Computed values

Formula & Symmetry & System & Method & Lowest zone-center optical phonon frequency (negative if imaginary) [cm-1] \\
\hline
BaLaMn2S5 & P4/mmm & - & MACE-MPA-0 (machine-learned potential) & -32.74 \\
HfZrVN$_{2}$ & Cm, #8 & - & MACE-MPA-0 (machine-learned potential) & 107.0 \\
Mn2FeZnC & P4/mmm & - & PET-OMat-S (machine-learned potential) & 163.2 \\
C10H8Br2Cl2N2Pt & P-1 & at 2 GPa & HSE06+D3(BJ) & 46.83 \\